formula	space group	case	theory	result
AgCuHgGeSe4	I-4	-	r2SCAN+SOC	computed band gap Eg 0.00 eV
InAl4P3As2	Imm2	-2.4% biaxial strain in the (001) plane	hybrid DFT (HSE06)	lattice constant a 3.891 Å; lattice parameter b 19.45 Å; c 5.773 Å; density 3.539 g/cm^3; mean NN distance 2.381 Å; smallest first-neighbour distance of aluminum 2.344 Å